First-principles data

amorphous In-Zn oxide (In:Zn = 5:1), In atom (bonded to 4 O; 3.72 Å from the defect) at an O vacancy (charge 0; the missing O was bonded to 3 In; nearest metals In at 1.9 Å, In at 2.5 Å, In at 2.5 Å, In at 3.1 Å and In at 3.3 Å) by LAK on r²SCAN geometries (remark: such values missed their lab check, which had only other elements; a learned potential made the glass; it may ionize in a larger cell) => quadrupole coupling C_Q of ¹¹⁵In -146 MHz
pristine α-Al2O3(0001), I atom (bonded to Si, and to Al of the surface) of intact adsorbed SiH2I2, coverage 0.73 per nm² by r²SCAN ΔSCF on r²SCAN+rVV10 geometries (remark: its lab check passed, but had no case like this; at best metastable, as a reacted form is lower) => core-level I 3d5/2 binding energy (from the vacuum level of the adsorbate-free surface, calibrated to one measured line) 625.59 eV
ion-pair production in the gas phase (e + IrO3 → IrO2⁺ + O⁻ + e) by r²SCAN-D4//ωB97X-D3(BJ) (remark: not checked against measurements; the double hybrid and the other functionals disagree) => thermochemical threshold energy at 0 K 13.96 eV
amorphous InGaZnO_x (In/Ga/Zn molar ratio 1/3/2), O atom (neighbours Ga at 1.86 Å (which has 4 O), Ga at 1.92 Å (4 O), Ga at 1.95 Å (3 O); 2.98 Å from the defect) at an O vacancy (charge 0; the missing O was bonded to 2 Ga and 1 Zn; nearest metals Ga at 1.6 Å, Ga at 1.7 Å, Zn at 1.8 Å, Ga at 3.7 Å and Zn at 3.9 Å) by HSE06 ΔSCF on r²SCAN geometries (remark: not checked against measurements; a learned potential made the glass) => core-level O 1s binding-energy shift (relative to its element's mean in the defect-free film) 0.29 eV